First-principles data

crystal & symmetry & system & functional & result \\
\hline
SnO (tin oxide) & - & V$_{\mathrm{Sn}}^{0}$ in a sheet, 36-site supercell & DFT (PBEsol) & height between the outermost atoms 2.442 Å; mean outward shift of the defect site's first shell of neighbours 0.275 Å; largest shift of a host atom 0.277 Å \\
GdYGe$_{2}$ (gadolinium yttrium germanide) & Amm2 & (0 1 0)-oriented surface, 4.3 Å thick & DFT (PBEsol) & largest spin moment on one atom 7.049 μB \\
Sc$_{4}$AlN$_{5}$ (scandium aluminum nitride) & I4/mmm & (1 1 0)-oriented surface, 4.5 Å thick & DFT-LDA & ionization energy 3.6 eV \\
YSeH & P-6m2 & V$_{\mathrm{Se}}^{0}$, 24-site supercell & DFT (PBEsol) & mean outward shift of the defect site's first shell of neighbours -0.042 Å; largest shift of a host atom 0.100 Å \\